DFT (PBE) run on ordered ZnSe0.5S0.5 in P-4m2 (remark: doubtful: it includes the strain energy of another functional's geometry) finished: mixing enthalpy with respect to F-43m ZnS and F-43m ZnSe = 10.00 meV per atom
MS2 run on Zn4Se3S in P-43m (remark: doubtful: it includes the strain energy of another functional's geometry) finished: mixing enthalpy with respect to F-43m ZnS and F-43m ZnSe = 5.034 meV per atom